DFT results

Task: estimate the HSE result for V3MoO6 (R3).
Answer: calculated minimum vertical gap between the valence and conduction bands 1.81 eV

Task: estimate the r²SCAN result for TiW3 (Immm).
Answer: spectral bandwidth of optical hyperbolicity 0.00 eV, chroma C* 3, lightness L* 80, CIE a* 1, b* color value (+ yellow, − blue) 3 and lowest principal plasma energy 4.90 eV